DFT results

| crystal | symmetry | system | method | max. power factor/τ (T = 300 K) [×10¹⁰ W/(m K² s)] | max. power factor/τ (T = 600 K) [×10¹⁰ W/(m K² s)] | max. power factor/τ (T = 900 K) [×10¹⁰ W/(m K² s)] |
|---|---|---|---|---|---|---|
| LaInS3 | No. 62 | negative charge carriers (e⁻) | r²SCAN+SOC | 7.2 | 17 | 23 |